InP(100) grown on ZnP2(001); r2SCAN+rVV10; interface separation energy 1.10 J m⁻²; d_min (film–substrate) 2.18 Å; interfacial dipole energy 0.656 eV
SiS2(010) grown on InGaSb2(001) [zincblende (100)]; r2SCAN+rVV10; interface separation energy 0.156 J m⁻²; d_min (film–substrate) 3.31 Å; interfacial dipole energy -0.206 eV
NiAl(110) grown on BaMg2P2(10-11); r2SCAN+rVV10 (remark: this method failed a lab check: work of separation); interface separation energy 1.03 J m⁻²
Fm-3m PbS(100) on Ibam Na3AgO2(110); r2SCAN+rVV10; interface separation energy 0.838 J m⁻²; d_min (film–substrate) 2.21 Å; interfacial dipole energy 1.80 eV
SiS2(110) grown on SnO2(100), coincidence cell 2; r2SCAN+rVV10; interface separation energy 0.183 J m⁻²; d_min (film–substrate) 2.80 Å; interfacial dipole energy -0.360 eV
LaRh(010) grown on SrNbO3(010); r2SCAN+rVV10; interface separation energy 2.85 J m⁻²; d_min (film–substrate) 2.62 Å; work function of LaRh minus that of SrNbO3 0.857 eV
PtSe2(0001) grown on CsS(010); r2SCAN+rVV10 (remark: this method failed a lab check: work of separation); interface separation energy 0.364 J m⁻²
ZrSe2(0001) grown on KO(110); r2SCAN+rVV10; interface separation energy 0.479 J m⁻²; d_min (film–substrate) 3.13 Å; interfacial dipole energy 2.73 eV
Na(110) grown on TiGa3(101), coincidence cell 4; r2SCAN+rVV10; interface separation energy 1.30 J m⁻²; d_min (film–substrate) 2.85 Å; work function of Na minus that of TiGa3 -1.56 eV
BaSe(100) grown on TaON(11-1); r2SCAN+rVV10; interface separation energy 0.645 J m⁻²; d_min (film–substrate) 2.69 Å; interfacial dipole energy -1.28 eV
LuN(100) grown on MoSe2(0001); r2SCAN+rVV10; interface separation energy 0.578 J m⁻²; d_min (film–substrate) 3.10 Å; interfacial dipole energy -0.602 eV
ZnSe2(100) grown on LiH(100); r2SCAN+rVV10; interface separation energy 0.296 J m⁻²; d_min (film–substrate) 2.69 Å; interfacial dipole energy 0.0796 eV
MoB2(10-14) grown on BaCu2Se2(100); r2SCAN+rVV10 (remark: this method failed a lab check: work of separation); interface separation energy 2.04 J m⁻²
Pmc21 ScAlN2(010) [wurtzite (10-10)] on P-1 HfZrO4(001) [baddeleyite (001)]; r2SCAN+rVV10; interface separation energy 2.32 J m⁻²; d_min (film–substrate) 2.01 Å; interfacial dipole energy -1.95 eV
ThSe(100) grown on bcc W(100); r2SCAN+rVV10; interface separation energy 2.67 J m⁻²; d_min (film–substrate) 2.57 Å; work function of ThSe minus that of W -1.74 eV
Ca3SiO(100) grown on AlGaAs2(100) [zincblende (110)]; r2SCAN+rVV10; interface separation energy 1.33 J m⁻²; d_min (film–substrate) 2.31 Å; interfacial dipole energy -2.42 eV
TlF(100) grown on Cu2SiS3(010); r2SCAN+rVV10; interface separation energy 0.205 J m⁻²; d_min (film–substrate) 3.42 Å; interfacial dipole energy 0.0864 eV
ZrIr3(100) grown on SrO(100); r2SCAN+rVV10 (remark: this method failed a lab check: work of separation); interface separation energy 1.43 J m⁻²
Ni(111)/β-gallia-type Al2O3(100) interface; r2SCAN+rVV10 (remark: this method failed a lab check: a work of adhesion's change between two substrates); work of interfacial separation per unit area 0.820 J m⁻²; W_ad (capped at 2γ_metal) 0.821 J m⁻²; Young's contact angle 132 deg [measured: Ni on Al2O3: work of adhesion 0.435 J/m² (polycrystal, solid metal, sintered at 1000 C in H2)]
C2/c LiTa3O8(110) on Fm-3m BaTe(100); r2SCAN+rVV10; interface separation energy 0.528 J m⁻²; d_min (film–substrate) 2.63 Å; interfacial dipole energy -0.514 eV
TlBiS2(10-14) grown on BaSnO3(110); r2SCAN+rVV10; interface separation energy 0.890 J m⁻²; d_min (film–substrate) 2.17 Å; interfacial dipole energy -0.137 eV
Ta(110) grown on SnSe(010) (Cmcm); r2SCAN+rVV10 (remark: this method failed a lab check: work of separation); interface separation energy 2.60 J m⁻²
Ru(0001)/YTaO4(−111) interface; r2SCAN+rVV10 (remark: this method failed a lab check: a work of adhesion's change between two substrates); work of interfacial separation per unit area 1.25 J m⁻²; W_ad (capped at 2γ_metal) 1.25 J m⁻²; Young's contact angle 128 deg
B13C2(0001) grown on V2AlC(0001); r2SCAN+rVV10; interface separation energy 5.54 J m⁻²; d_min (film–substrate) 2.16 Å; work function of B13C2 minus that of V2AlC 0.0898 eV
YPd3(110) grown on NbP(101); r2SCAN+rVV10; interface separation energy 3.22 J m⁻²; d_min (film–substrate) 2.20 Å; work function of YPd3 minus that of NbP -0.0191 eV
Fddd Ag2SeO4(001) on R3m InSe(0001); r2SCAN+rVV10; interface separation energy 0.335 J m⁻²; d_min (film–substrate) 2.93 Å; interfacial dipole energy 0.733 eV
F-43m AlSb(110) on P63/mmc LiO(11-20); r2SCAN+rVV10; interface separation energy 1.62 J m⁻²; d_min (film–substrate) 1.71 Å; interfacial dipole energy 1.84 eV
Pnma NiSi(111) on C2/m CuAl(001); r2SCAN+rVV10; interface separation energy 3.40 J m⁻²; d_min (film–substrate) 2.31 Å; work function of NiSi minus that of CuAl 0.0162 eV
orthorhombic BaTiO3(100) grown on SnF4(001); r2SCAN+rVV10; interface separation energy 0.581 J m⁻²; d_min (film–substrate) 2.18 Å; interfacial dipole energy -0.780 eV
RuB2(110) grown on SiS2(110); r2SCAN+rVV10 (remark: this method failed a lab check: work of separation); interface separation energy 0.287 J m⁻²
Zr2Si(101) grown on YB6(110); r2SCAN+rVV10; interface separation energy 3.59 J m⁻²; d_min (film–substrate) 1.89 Å; work function of Zr2Si minus that of YB6 -2.11 eV
Fm-3m YH2(111) on Fm-3m La(111); r2SCAN+rVV10; interface separation energy 1.65 J m⁻²; d_min (film–substrate) 2.46 Å; work function of YH2 minus that of La -0.541 eV